DFT results

SnGe in R-3m by GGA-PBEsol (remark: doubtful) -> density of electronic states g(E) within roughly 0.2 eV on either side of the Fermi level 0.047 states/eV per atom
NiAs-type PtSb in P63/mmc, (10-10) surface, 14.6 Å film by GGA-PBE -> density of electronic states g(E) within roughly 0.2 eV on either side of the Fermi level 0.549 states/eV per atom
Ti<sub>3</sub>CrN<sub>4</sub> (010) surface in C2/m, film thickness 5.9 Å by GGA-PBEsol -> density of electronic states g(E) within roughly 0.2 eV on either side of the Fermi level 0.473 states/eV per atom, near-E<sub>F</sub> spin polarization -7.67 %, largest atomic spin magnetic moment 1.857 μ_B
Cu₂AsBr in P3m1 by GGA-PBEsol -> density of electronic states g(E) within roughly 0.2 eV on either side of the Fermi level 0.323 states/eV per atom, average Fermi velocity 5.423 10⁵ m/s
NaCl-type scandium monocarbide (001) surface, film thickness 9.3 Å by GGA-PBEsol -> density of electronic states g(E) within roughly 0.2 eV on either side of the Fermi level 0.766 states/eV per atom
Nb<sub>2</sub>Mo<sub>3</sub> (100) surface in C2/m, film thickness 6.5 Å by r2SCAN+SOC -> density of electronic states g(E) within roughly 0.2 eV on either side of the Fermi level 1.121 states/eV per atom
cobalt metal (Co), (0001) film, thickness ≈ 12 Å, Ru substituted for the outermost Co by GGA-PBEsol -> density of electronic states g(E) within roughly 0.2 eV on either side of the Fermi level 1.155 states/eV per atom, near-E<sub>F</sub> spin polarization -19.62 %, largest atomic spin magnetic moment 1.660 μ_B
B2 CaCd in Pm-3m by GGA-PBEsol -> density of electronic states g(E) within roughly 0.2 eV on either side of the Fermi level 0.640 states/eV per atom
Al<sub>2</sub>CS (11-20) surface in R3m, film thickness 8.5 Å by GGA-PBE -> density of electronic states g(E) within roughly 0.2 eV on either side of the Fermi level 0.248 states/eV per atom
hexagonal close-packed elemental lead (0001) surface, film thickness 17.5 Å by optB88-vdW -> density of electronic states g(E) within roughly 0.2 eV on either side of the Fermi level 0.532 states/eV per atom
Ga<sub>2</sub>SbBi in R3m by PBE+D3 (remark: doubtful) -> density of electronic states g(E) within roughly 0.2 eV on either side of the Fermi level 0.059 states/eV per atom
Sc<sub>2</sub>ZnAl (110) surface in Fm-3m, film thickness 9.4 Å by GGA-PBEsol (remark: doubtful) -> density of electronic states g(E) within roughly 0.2 eV on either side of the Fermi level 0.895 states/eV per atom
In in I4/mmm, (001) surface, 4.6 Å film by GGA-PBE (remark: doubtful) -> density of electronic states g(E) within roughly 0.2 eV on either side of the Fermi level 0.819 states/eV per atom
TiCu in P4/mmm, (110) surface, 5.6 Å film by GGA-PBEsol -> density of electronic states g(E) within roughly 0.2 eV on either side of the Fermi level 1.398 states/eV per atom
niobium(II) sulfide (NbS) in P-6m2, (11-20) slab, film thickness 4.9 Å by optB88-vdW -> density of electronic states g(E) within roughly 0.2 eV on either side of the Fermi level 0.211 states/eV per atom
TaNbC<sub>2</sub> (11-20) surface in R-3m, film thickness 6.3 Å by GGA-PBE -> density of electronic states g(E) within roughly 0.2 eV on either side of the Fermi level 0.415 states/eV per atom